First-principles data

compound, system, theory, remark, result
otherwise uncovered (10-10) surface of InN, "reaction Ga(C2H5)3(g) + NH2* → NH(Ga(C2H5)2)* + C2H6(g) (exchange with a surface group; the two bonds swap partners) at a surface In atom, a neighbouring N bears H, 1.61 nm² cell", r²SCAN+rVV10, the surface rearranged as it relaxed, "ΔE_ZPE of adsorption, prior to reaction 0.03 eV"
uncovered monoclinic HfO2 (001), "etch step COF2(g) → COF (on 1 Hf and 1 O) + F (on 2 Hf), with the surface's Hf-O formed, and Hf-O parted (COF2 breaking its C-F bond), 1.06 nm² cell", r²SCAN+rVV10, "the surface is metastable, as it has a lower form", zero-point vibrational energy correction to the adsorption energy before reaction 0.05 eV; change in zero-point energy from the separated reactants to the product 0.07 eV
fluorinated α-Al2O3 (0001) surface with an F coverage of 10.2 nm⁻², "ligand transfer F* + BCl3 → Cl* + BFCl2, which hands Cl to a top Al atom (originally bonded to 2 O and 2 F; already with 2 Cl in place of as many F), 1.37 nm² cell", r²SCAN+rVV10, the starting surface has a lower form, zero-point vibrational energy correction to the adsorption energy before reaction 0.02 eV
6-fold site of α-AlF3(01-12), "ligand transfer F* + Zn(C2H5)2 → C2H5* + ZnF(C2H5), which hands C2H5 to a top Al atom (originally bonded to 6 F), 1.92 nm² cell", r²SCAN+rVV10, -, "zero-point vibrational energy correction to the adsorption energy before reaction 0.03 eV; zero-point vibrational energy correction to the overall reaction energy, separated reactants to separated products 0.00 eV"